First-principles data

| Compound | Theory | Remark | Energy per atom referenced to the R3m structure [meV atom⁻¹] |
|---|---|---|---|
| beta-silicon carbide | revTPSS | doubtful: it includes the strain energy of another functional's geometry | 0.82 |